[PBE+D3(BJ)] MgZn2O3 (P6_3mc): formation energy from the elements = -1.83 eV atom⁻¹
[PBE] KLaHfNbO6 (F-43m) (remark: doubtful: it includes the strain energy of another functional's geometry): formation energy from the elements = -2.93 eV atom⁻¹
[r2SCAN+rVV10] Ba2LaAg3O6 (P4/mmm) (remark: doubtful: it includes the strain energy of another functional's geometry): formation energy from the elements = -1.87 eV atom⁻¹
[PBE] ordered Si0.25Ge0.75 (R3m): formation energy from the elements = 0.02 eV atom⁻¹
[LDA] LuHf2NbO8 (Cmm2): formation energy from the elements = -3.69 eV atom⁻¹
[r²SCAN] CoNi2Al2 (I4/mmm) (remark: doubtful: it includes the strain energy of another functional's geometry): formation energy from the elements = -0.49 eV atom⁻¹
[PBEsol] Ga3PAs2 (I-4m2): formation energy from the elements = -0.34 eV atom⁻¹
[r2SCAN+D3(BJ)] WNbS4 (P-6m2): formation energy from the elements = -1.12 eV atom⁻¹
[PBE+rVV10L] ZrSnS3Se (P3m1) (remark: doubtful: it includes the strain energy of another functional's geometry): formation energy from the elements = -0.97 eV atom⁻¹
[PBEsol] PbZnTe2 (P6_3mc) (remark: doubtful: it includes the strain energy of another functional's geometry): formation energy from the elements = -0.20 eV atom⁻¹
[PBEsol+D3(BJ)] defect chalcopyrite ZnGa2S4 (I-4): formation energy from the elements = -0.84 eV atom⁻¹
[PBEsol] In7GaAsSb7 (Cm): formation energy from the elements = -0.08 eV atom⁻¹
[r²SCAN] ordered InP0.375As0.625 (Pm), Pm order with 54% unlike pairs: formation energy from the elements = -0.38 eV atom⁻¹
[PBEsol] KLaHf2O6 (Amm2): formation energy from the elements = -3.40 eV atom⁻¹
[MACE-MPA-0 (machine-learned potential)] Zn4Se3O (Cm): formation energy from the elements = -0.82 eV atom⁻¹
[rSCAN] Zr3NbC4 (R-3m) (remark: doubtful: it includes the strain energy of another functional's geometry): formation energy from the elements = -0.97 eV atom⁻¹